Simulation summary

Compound & Symmetry & System & Method & Remark & Result \\
\hline
CeRuSbO & No. 129 & - & MACE-MPA-0 (machine-learned potential) & - & polycrystalline shear modulus in the Voigt-Reuss-Hill approximation 51.73 GPa; Young's modulus (Voigt–Reuss–Hill average) 132.3 GPa; elastic constant C$_{11}$ 178.5 GPa; elastic constant C$_{12}$ 95.69 GPa; elastic constant C$_{13}$ 78.83 GPa; elastic constant C$_{33}$ 96.52 GPa \\
Ti2Fe2Rh2GaAl & P-4m2 & - & DFT (r2SCAN) & - & polycrystalline shear modulus in the Voigt-Reuss-Hill approximation 128.2 GPa; Young's modulus (Voigt–Reuss–Hill average) 320.6 GPa; elastic constant C$_{11}$ 386.3 GPa; elastic constant C$_{12}$ 124.1 GPa; elastic constant C$_{13}$ 131.8 GPa \\
Mg$_2$PtO$_4$ & No. 65 & - & MACE-MPA-0 (machine-learned potential) & - & polycrystalline shear modulus in the Voigt-Reuss-Hill approximation 54.93 GPa; Young's modulus (Voigt–Reuss–Hill average) 141.1 GPa; Poisson's ratio from the Hill-averaged bulk and shear moduli 0.284; isotropic aggregate V$_P$ 5.363 km/s; polycrystalline shear wave velocity 2.943 km/s; θ$_D$ from the mean sound velocity 432.6 K \\
CrPO4 & Cmcm & at 15 GPa & DFT (r2SCAN) & - & polycrystalline shear modulus in the Voigt-Reuss-Hill approximation 101.5 GPa; Young's modulus (Voigt–Reuss–Hill average) 260.6 GPa; Poisson's ratio from the Hill-averaged bulk and shear moduli 0.283; isotropic aggregate V$_P$ 8.792 km/s; polycrystalline shear wave velocity 4.833 km/s; θ$_D$ from the mean sound velocity 761.1 K \\
silver gallium diselenide & No. 84 & same cell size and shape as AgAlSe$_2$ & DFT (PBEsol) & - & polycrystalline shear modulus in the Voigt-Reuss-Hill approximation 3.45 GPa; Young's modulus (Voigt–Reuss–Hill average) 9.43 GPa; elastic constant C$_{11}$ 17.13 GPa; elastic constant C$_{12}$ 6.15 GPa; elastic constant C$_{13}$ 6.26 GPa \\
In4NP2As & Pmm2 & - & PET-MAD-S 1.6 (machine-learned potential) & - & polycrystalline shear modulus in the Voigt-Reuss-Hill approximation 33.89 GPa; Young's modulus (Voigt–Reuss–Hill average) 88.04 GPa; Poisson's ratio from the Hill-averaged bulk and shear moduli 0.299; empirically estimated Vickers hardness 5.117 GPa; isotropic aggregate V$_P$ 4.663 km/s; polycrystalline shear wave velocity 2.497 km/s \\
RbNaPo & No. 129 & - & DFT (PBEsol) & - & polycrystalline shear modulus in the Voigt-Reuss-Hill approximation 7.81 GPa; Young's modulus (Voigt–Reuss–Hill average) 20.09 GPa; elastic constant C$_{11}$ 28.28 GPa; elastic constant C$_{12}$ 6.47 GPa; elastic constant C$_{13}$ 11.89 GPa \\
Zn4O3Se & I-42m & on the lattice of Zn4O3S & MACE-MPA-0 (machine-learned potential) & - & polycrystalline shear modulus in the Voigt-Reuss-Hill approximation 31.12 GPa; Young's modulus (Voigt–Reuss–Hill average) 86.37 GPa; elastic constant C$_{11}$ 156.4 GPa; elastic constant C$_{12}$ 119.9 GPa; elastic constant C$_{13}$ 116.0 GPa; elastic constant C$_{33}$ 140.3 GPa \\
C4H7N3Te2 & P21/c & - & rVV10 & - & polycrystalline shear modulus in the Voigt-Reuss-Hill approximation 5.15 GPa; Young's modulus (Voigt–Reuss–Hill average) 13.18 GPa; Poisson's ratio from the Hill-averaged bulk and shear moduli 0.280 \\
ZnCl2 & R-3m & - & rev-vdW-DF2 & - & polycrystalline shear modulus in the Voigt-Reuss-Hill approximation 13.39 GPa; Young's modulus (Voigt–Reuss–Hill average) 34.63 GPa; elastic constant C$_{11}$ 77.25 GPa; elastic constant C$_{12}$ 30.61 GPa; elastic constant C$_{13}$ 10.23 GPa \\
AuAgSn$_4$ & No. 74 & - & PET-OMat-S (machine-learned potential) & doubtful: it relaxed to a cell whose proportions differ from the given one's by over 8% & polycrystalline shear modulus in the Voigt-Reuss-Hill approximation 4.04 GPa; Young's modulus (Voigt–Reuss–Hill average) 11.82 GPa; max. Γ phonon freq. (computed cell) 125.6 cm^-1; relative energy vs. P4/mmm ordering 0.256 meV atom⁻¹; Poisson's ratio from the Hill-averaged bulk and shear moduli 0.462; isotropic aggregate V$_P$ 2.644 km/s \\
Ti$_5$Sn & No. 65 & - & hybrid DFT (HSE06) & - & polycrystalline shear modulus in the Voigt-Reuss-Hill approximation 68.62 GPa; Young's modulus (Voigt–Reuss–Hill average) 173.5 GPa; Poisson's ratio from the Hill-averaged bulk and shear moduli 0.265; isotropic aggregate V$_P$ 6.186 km/s; polycrystalline shear wave velocity 3.500 km/s; θ$_D$ from the mean sound velocity 444.8 K \\
Sc$_3$Cu$_4$ & No. 139 & - & MACE-MPA-0 (machine-learned potential) & - & polycrystalline shear modulus in the Voigt-Reuss-Hill approximation 40.63 GPa; Young's modulus (Voigt–Reuss–Hill average) 104.1 GPa; elastic constant C$_{11}$ 112.9 GPa; elastic constant C$_{12}$ 67.95 GPa; elastic constant C$_{13}$ 58.78 GPa; elastic constant C$_{33}$ 117.7 GPa \\
TmCd$_3$ & No. 221 & - & SevenNet-l3i5 (machine-learned potential) & - & polycrystalline shear modulus in the Voigt-Reuss-Hill approximation 18.51 GPa; Young's modulus (Voigt–Reuss–Hill average) 50.16 GPa; elastic constant C$_{11}$ 72.36 GPa; elastic constant C$_{12}$ 50.16 GPa; elastic constant C$_{44}$ 26.09 GPa; Poisson's ratio from the Hill-averaged bulk and shear moduli 0.355 \\
TiW$_2$TaC$_4$ & No. 10 & - & PET-OMat-S (machine-learned potential) & - & polycrystalline shear modulus in the Voigt-Reuss-Hill approximation 176.8 GPa; Young's modulus (Voigt–Reuss–Hill average) 446.9 GPa; Poisson's ratio from the Hill-averaged bulk and shear moduli 0.264; isotropic aggregate V$_P$ 6.605 km/s; polycrystalline shear wave velocity 3.743 km/s; θ$_D$ from the mean sound velocity 564.1 K \\
Mo$_2$CrMn & No. 225 & - & SOGGA11 & doubtful & polycrystalline shear modulus in the Voigt-Reuss-Hill approximation 87.11 GPa; Poisson's ratio from the Hill-averaged bulk and shear moduli 0.335; isotropic aggregate V$_P$ 6.217 km/s; polycrystalline shear wave velocity 3.099 km/s; θ$_D$ from the mean sound velocity 432.9 K \\
RuSn$_4$ & No. 152 & - & PET-OMat-S (machine-learned potential) & - & polycrystalline shear modulus in the Voigt-Reuss-Hill approximation 30.62 GPa; Young's modulus (Voigt–Reuss–Hill average) 80.66 GPa; elastic constant C$_{11}$ 106.2 GPa; elastic constant C$_{12}$ 51.08 GPa; elastic constant C$_{13}$ 55.36 GPa; elastic constant C$_{33}$ 128.6 GPa \\
KBaAs & No. 216 & - & DFT (PBEsol) & - & polycrystalline shear modulus in the Voigt-Reuss-Hill approximation 11.44 GPa; Young's modulus (Voigt–Reuss–Hill average) 29.63 GPa; elastic constant C$_{11}$ 45.27 GPa; elastic constant C$_{12}$ 13.57 GPa; elastic constant C$_{44}$ 9.17 GPa \\
Ti$_3$Ni$_2$Ga$_3$ & No. 189 & - & MACE-MPA-0 (machine-learned potential) & - & polycrystalline shear modulus in the Voigt-Reuss-Hill approximation 58.77 GPa; Young's modulus (Voigt–Reuss–Hill average) 153.7 GPa; elastic constant C$_{11}$ 216.6 GPa; elastic constant C$_{12}$ 98.80 GPa; elastic constant C$_{13}$ 104.5 GPa; elastic constant C$_{33}$ 159.6 GPa \\
MgCo$_2$O$_3$ & No. 12 & - & rigid-ion Morse (force field) & - & polycrystalline shear modulus in the Voigt-Reuss-Hill approximation 96.29 GPa; Young's modulus (Voigt–Reuss–Hill average) 241.1 GPa; Poisson's ratio from the Hill-averaged bulk and shear moduli 0.252; isotropic aggregate V$_P$ 7.256 km/s; polycrystalline shear wave velocity 4.178 km/s; θ$_D$ from the mean sound velocity 651.2 K \\
Na$_2$Ta$_2$Se$_3$S & No. 156 & - & DFT (r2SCAN) & - & polycrystalline shear modulus in the Voigt-Reuss-Hill approximation 49.62 GPa; Young's modulus (Voigt–Reuss–Hill average) 122.2 GPa; elastic constant C$_{11}$ 159.7 GPa; elastic constant C$_{12}$ 45.26 GPa; elastic constant C$_{13}$ 36.93 GPa \\
MoAu$_2$ & No. 63 & - & EAM (force field) & - & polycrystalline shear modulus in the Voigt-Reuss-Hill approximation 29.13 GPa; Young's modulus (Voigt–Reuss–Hill average) 82.15 GPa; Poisson's ratio from the Hill-averaged bulk and shear moduli 0.410; isotropic aggregate V$_P$ 3.498 km/s; polycrystalline shear wave velocity 1.365 km/s; θ$_D$ from the mean sound velocity 178.0 K \\
C$_{20}$H$_{13}$Br$_2$Sb & No. 2 & - & PET-OMat-S+D3(BJ) (machine-learned potential) & doubtful: it relaxed to a cell whose proportions differ from the given one's by over 8% & polycrystalline shear modulus in the Voigt-Reuss-Hill approximation 5.84 GPa; Young's modulus (Voigt–Reuss–Hill average) 14.82 GPa; Poisson's ratio from the Hill-averaged bulk and shear moduli 0.269 \\
InSeF & C2/m & - & SevenNet-0+D3(BJ) (machine-learned potential) & - & polycrystalline shear modulus in the Voigt-Reuss-Hill approximation 17.70 GPa; Young's modulus (Voigt–Reuss–Hill average) 46.46 GPa; Poisson's ratio from the Hill-averaged bulk and shear moduli 0.313 \\